First-principles data

gas-phase reaction Al(acac)3 + H2O → Al(OH)(acac)2 + Hacac, acac: acetylacetonato
functional: ωB97M-V//PBE0-D3(BJ)
remark: not checked against measurements
enthalpy of reaction at 298 K: 83.9 kJ/mol
ΔG_r at 298 K and 1 bar: 63 kJ/mol
ΔG_r at 500 K and 1 bar: 48 kJ/mol
ΔG_r at 700 K and 1 bar: 33 kJ/mol

gas-phase reaction Mg(OEt)2 + H2O → Mg(OH)(OEt) + EtOH
functional: PBE0-D3(BJ)
remark: not checked against measurements; the saddle lies below the separated products; the reactants first form a complex; the barrier from the reactants' complex may be much higher
single-step enthalpy barrier at 298 K from separated reactants: -87.8 kJ/mol
ΔS‡ (298 K, 1 bar), one step, relative to separated reactants: -148 J/(mol K)